At the r²SCAN+rVV10 with PBEsol's Born charges and ε∞ level, Y-substituted anatase TiO2 with 2 Y on the Ti sublattice and 1 vacancy on the O sublattice per 24 f.u. (lowest-energy ordering among those searched, stress-free, space group Pm, ideal anatase axes with a ≤ b, single domain at 0 K, strain fixed) (remark: this method missed its lab check; functionals disagree over twofold along one direction; the cell is polar, so this may be a frozen ferroelectric's response) shows a minimum principal static relative permittivity of 24.8, an intermediate principal component of the diagonalized static dielectric tensor of 52.2 and a largest principal static dielectric constant of 56.5.
According to r²SCAN+rVV10 with PBEsol's Born charges and ε∞, a (110) superlattice of perovskite SrTiO3 and SrHfO3 (2 and 2 cation planes in turn, stress-free, space group Pc, pseudocubic axes a ≤ b, single domain at 0 K and fixed strain) (remark: this method missed its lab check; the cell is polar, so this may be a frozen ferroelectric's response; omits the quantum motion that keeps real SrTiO3 non-polar) has a minimum principal static relative permittivity of 29.1, an intermediate principal component of the diagonalized static dielectric tensor of 53.6 and a largest principal static dielectric constant of 58.1.
According to LDA, rutile-phase TiO2 containing 1 Lu and 1 Ta in place of Ti atoms per 16 formula units (lowest-energy config. found, zero-stress cell, s.g. Cm, ideal-rutile axes a ≤ b, monodomain, const. strain, 0 K) (remark: the same calculation in r2SCAN+rVV10 missed its lab check; the rutile cell can't hold a distortion that may lower it; functionals disagree on how polar it is; the cell is polar, so this may be a frozen ferroelectric's response; undoped rutile TiO2 comes out much too soft) has a minimum principal static relative permittivity of 214, an intermediate principal component of the diagonalized static dielectric tensor of 328 and a largest principal static dielectric constant of 1180.
According to PBEsol, SrTiO3 perovskite (2 Er_Ti + 1 O vacancy per 8 f.u.) (most stable configuration found, fully relaxed, P1 symmetry, pseudocubic a ≤ b ≤ c, clamped single-domain values at 0 K) (remark: the same calculation in r2SCAN+rVV10 missed its lab check; the cell is polar, so this may be a frozen ferroelectric's response; omits the quantum motion that keeps real SrTiO3 non-polar) has a minimum principal static relative permittivity of 26.8, an intermediate principal component of the diagonalized static dielectric tensor of 32.8 and a largest principal static dielectric constant of 39.3.